Calculated properties

Cr12BP3 (P1) / r²SCAN / main component V<sub>zz</sub> of the EFG tensor at B: -0.43 ×10²¹ V/m² / quadrupole asymmetry parameter for boron: 0.28 / B NQCC (absolute value): 0.419 MHz / highest B NQR frequency: 0.212 MHz